Calculations on gaseous GaBr⁻ (doublet, anion of: gallium monobromide) with ωB97X-D3(BJ) yield a Ga–Br distance of 2.541 Å.
With ωB97X-D3(BJ), we obtain for gaseous GaBr3⁻ (doublet, anion of: gallium tribromide) a central atom–ligand distance d(Ga–Br) of 2.402 Å and a θ(Br–Ga–Br) of 108 °.
Calculations on gaseous GaBr2 (name: gallium dibromide) with ωB97X-D3(BJ) yield a central atom–ligand distance d(Ga–Br) of 2.298 Å and a θ(Br–Ga–Br) of 119 °.